{"compound": "T-phase (P42/nmc) HfO2 (100) film with 8 layers of metal ions and vacuum on both sides", "system": "orientation given for a 3.6 × 3.6 × 5.2 Å bulk cell, each surface with 3 NH in place of 3 O per 37 Å²", "method": "PBEsol on r2SCAN+rVV10 geometries", "remark": "not checked against measurements; it may have no barrier to the lower form; sensitive to the arrangement of H; only metastable", "unsigned vacuum potential jump ΔV_vac between opposite faces [eV]": 0.00}
{"compound": "T-phase (P42/nmc) ZrO2 (101) film with 3 layers of metal ions and vacuum on both sides", "system": "Miller indices referred to a 3.6 × 3.6 × 5.2 Å cell, 4 H2O adsorbed per 45 Å² surface cell on each side", "method": "r2SCAN on r2SCAN+rVV10 geometries", "remark": "not checked against measurements; sensitive to the arrangement of H", "unsigned vacuum potential jump ΔV_vac between opposite faces [eV]": 0.01}
{"compound": "a free-standing (101) film of 5 cation layers cut from tetragonal (P42/nmc) Hf0.5Zr0.5O2", "system": "indexed on a 3.6 × 3.6 × 5.2 Å cell, Hf and Zr in alternate planes, with 2 × (O replaced by NH) on each face per 45 Å² cell", "method": "r2SCAN on r2SCAN+rVV10 geometries", "remark": "not checked against measurements; sensitive to the arrangement of H", "unsigned vacuum potential jump ΔV_vac between opposite faces [eV]": 0.04}